Calculated properties

At the HSE06 level, Nb on Hf's site next to a vacancy of O in monoclinic HfO2 (space group P21/c) (on the O site with 3 Hf neighbours at a mean 2.08 Å, net spin 1 μB at charge +2 and 0 μB at charge +1) (remark: a lower electronic state was found; the host also self-traps holes; such energies were too low in their lab check) shows a vertical optical emission energy, defect to valence band, charge +1 before capture of 2.51 eV and a vertical optical ionization energy, hole to the valence band, initial charge state +2 of 4.54 eV.
According to HSE06, a vacancy of N next to a vacancy of Si in β-Si3N4 (space group P63/m) (on the N site with 3 Si neighbours at a mean 1.73 Å, net spin 2 μB at charge +1 and 1 μB at charge 0) (remark: such energies were too low in their lab check) has a vertical transition energy for radiative electron capture, initial charge state +1 of 3.94 eV, a Franck-Condon photoionization energy for electron release from charge 0 of 5.51 eV, a vertical optical emission energy, defect to valence band, charge 0 before capture of 0.26 eV and a vertical optical ionization energy, hole to the valence band, initial charge state +1 of 1.82 eV.